First-principles data

Ca2VO3 (Immm, no. 71)
functional: PET-OMat-S (machine-learned potential)
bulk modulus: 115 GPa

Cr7Al2 (P-3m1, no. 164)
functional: PET-OMat-S (machine-learned potential)
bulk modulus: 101 GPa

MgHfIrIn (F-43m, no. 216)
functional: DFT (PBEsol)
bulk modulus: 135 GPa

MgInBr2Cl (P4/mmm), +1% uniaxial strain along [110]
functional: DFT (r2SCAN)
energy relative to the unstrained cell: 0.340 meV/atom
uniaxial stress, positive in tension: 0.392 GPa

ScNbO4 (Cmc21)
functional: PET-MAD-S 1.6 (machine-learned potential)
lowest optical phonon at the zone centre (negative if imaginary): 25.30 cm⁻¹

Lu4Ir2AgAuC2 (I4/mmm)
functional: DFT (PBEsol)
density of states within about 0.2 eV of the Fermi level: 0.275 states/eV per atom

HfPt3S8 (P-3m1), +3% biaxial strain in the (0001) plane
functional: r2SCAN+D3(BJ)
strain normal to the (0001) plane: -4.040 %

Zn2Sn2BiP2As (C2, no. 5)
functional: PET-MAD-S 1.6 (machine-learned potential)
bulk modulus: 57 GPa